DFT results

Compound  Symmetry  System  Theory  κL,c (300 K, BTE, HSE06) [W/m·K]
sodium lutetium tetrafluoride  No. 143  temperature: 300  HSE06 hybrid DFT  2.15
intermetallic Zr2CoCuSn2  No. 115  temperature: 300  HSE06 hybrid DFT  10.30
K2ZnSnTe4  I-42m  temperature: 300  HSE06 hybrid DFT  1.95
cadmium beryllium telluride (CdBe4Te5)  No. 115  temperature: 300  HSE06 hybrid DFT  4.64
gallium antimonate  No. 65  temperature: 300  HSE06 hybrid DFT  44.88
Mg2ZnV2O8  I-4  temperature: 300  HSE06 hybrid DFT  0.92
ScAlO3  R3m  temperature: 300  HSE06 hybrid DFT  19.12
Sr3Nb4O8Te  P21/m  temperature: 300  HSE06 hybrid DFT  1.84
Be2BPN4  No. 31  temperature: 300  HSE06 hybrid DFT  281.77
CsRbBi2  P212121  temperature: 300  HSE06 hybrid DFT  0.15
Si5As2  No. 12  temperature: 300  HSE06 hybrid DFT  21.67
ZnGeTeO6  P312  temperature: 300  HSE06 hybrid DFT  4.50